{"compound": "HfIr2Si2", "space_group": "P4/nmm", "method": "r²SCAN", "mean Bader effective charge QB of Hf [e]": 1.87, "mean Bader effective charge QB of Ir [e]": -2.36, "mean Bader effective charge QB of Si [e]": 1.42}
{"compound": "Sc4Bi2SbAs", "space_group": "P2/m", "method": "r²SCAN+rVV10", "resistivity–mean free path product along the worst axis [×10⁻¹⁶ Ω m²]": 58.0}